Simulation summary

At the r2SCAN level, Sr5Sb3 (P63/mcm) shows an E_f of -1.22 eV/atom. At the r2SCAN level, ScTaGe (P4/nmm) shows an E_f of -0.67 eV/atom. At the r2SCAN+rVV10 level, Li2MgGeTe4 (I-4) shows an E_f of -0.70 eV/atom. According to r2SCAN, La2Ga4O9 (C2/m) (spin polarization neglected) has an E_f of -2.61 eV/atom.